compound, space group, case, functional, remark, result
TiVN, P21/c, "(0 0 1) face, 8.6 Å slab", r²SCAN, -, mean NN distance 1.958 angstrom; slab thickness d between the centres of the outermost atoms 7.353 angstrom; smallest interatomic separation 1.856 angstrom
SrCF, C2/m, "(010) surface, 4.1 Å film", PBEsol, -, γ_surf 0.58 J/m²
GdZnAsO, P4/nmm, "neutral As_Gd, cell size N_atoms = 32", PBEsol, -, mean outward relaxation of the nearest neighbours around the defect -0.117 angstrom; maximum host-atom displacement 0.123 angstrom
CuCo2Te4, I41/amd, "neutral Cu_Co, cell size N_atoms = 28", PBEsol, -, density of states within about 0.4 eV of the Fermi energy 0.505 states/eV per atom
MgNiSi, Pnma, "(010) surface, 11.9 Å film", HSEsol, -, WF 4.56 eV
La2Rh3ZnSi4, P-4m2, -, LDA, -, density of states within about 0.4 eV of the Fermi energy 0.633 states/eV per atom
RbMnO4, Pnma, "(0 0 1) face, 3.8 Å slab", r²SCAN, -, EA 5.22 eV
SrRh6SiAs3, P-6m2, "neutral As_i, cell size N_atoms = 33", rev-vdW-DF2, -, density of states within about 0.4 eV of the Fermi energy 0.462 states/eV per atom
Al2PSb, I-42d, "(110) surface, 10.3 Å film", HSE06, -, EA 4.39 eV
SrScAs, P4/nmm, "neutral V_As, 48 atoms per supercell, pure elements as reference", HSE06, doubtful: it includes the strain energy of another functional's geometry, energy of formation 4.02 eV
Ga4TeSeS2, -, "Sb_Se in a sheet, 1-in-4 replacement", MS1, -, net magnetic moment of the simulation cell (spin only) 1 μB; largest local spin magnetic moment μ_spin 0.188 μB
Rh3CuAl2, P4/mmm, "Sn_Al, 1-in-8 replacement", OFR2, -, density of states within about 0.4 eV of the Fermi energy 0.527 states/eV per atom
Sr5Ge2Si, I4/mcm, "neutral N_i, cell size N_atoms = 32", PBEsol, -, density of states within about 0.4 eV of the Fermi energy 0.620 states/eV per atom
NbSe2IBr, P-1, "sheet, 2-layer", rVV10, -, effective mass of electrons 1.83 m_0
Y4Sn3Si5, C2, -, PBEsol, -, avg. distance from Si to its 3 NNs 2.556 angstrom; avg. distance from Sn to its 3 NNs 2.679 angstrom
FeCoPt2, I4/mmm, -, PBEsol+DMFT, -, largest screened d-shell local moment in the paramagnetic phase 2.631 μB; largest instantaneous d-electron local moment 2.849 μB